DFT results

With LAK on r²SCAN geometries, we obtain for an In atom (neighbours O at 2.09, 2.10, 2.10, 2.12 and 2.15 Å; nearest metal Zn at 3.19 Å; 2.67 Å from the defect) at interstitial H (charge +1; as a hydroxyl; nearest metals Ga at 2.5 Å, In at 2.7 Å, In at 2.7 Å, In at 2.8 Å and Zn at 3.1 Å) in a-InGaZnO₄ (low density, 5.53 g/cc) (remark: such values missed their lab check, which had only other elements; a learned potential made the glass) a quadrupole coupling C_Q of ¹¹⁵In of 271 MHz and a field-gradient asymmetry η of 0.21.